DFT results

Within PBEsol ΔSCF on r2SCAN+rVV10 geometries, a Mo atom (bonded to O and 4 Cl, and to F of the surface) of intact adsorbed MoOCl4 on fluorinated monoclinic HfO$_2$(-111) surface (18.3 F/nm²) (areal coverage of 0.76 per square nanometer) (remark: not checked against measurements; the surface is metastable, as it has a lower form; less sure for a transition metal in a compound) is found to have a Mo 3d5/2 core-level binding energy shift ΔE$_B$ referenced to Mo coordinated by O and 4 Cl in the free MoOCl$_4$ molecule of -1.03 eV.